chlorinated alpha-Al2O3 (0001) with 5.1 terminal Cl per nm² plus 5.1 bridging OH per nm², surface Al atom (bonded to 3 O and Cl, and to N of the adsorbate; 1.9 Å below the adsorbate-free surface's top heavy atom) beside the adsorbed product of the step O-H* + SiH2(NEt2)2 → O-SiH2(NEt2)* + HNEt2, coverage 0.73 per nm²; HSE06 ΔSCF on r²SCAN+rVV10 geometries (remark: its lab check passed, but had no case like this; the product may have lower forms); Al 2p3/2 binding energy shift relative to the substrate peak: -0.27 eV